gas-phase reaction PbEt → Pb + Et by PBE0-D3(BJ) -> Pb-L bond length in the reactant (L = leaving ligand, bound through C) 2.290 angstrom, summed Wiberg-Mayer bond order to the departing ligand 0.94, inverse compliance constant of the breaking bond 148 N/m, total Bader charge of the departing ligand in the reactant complex -0.38 e, electronic dissociation energy to frozen fragments 215 kJ mol⁻¹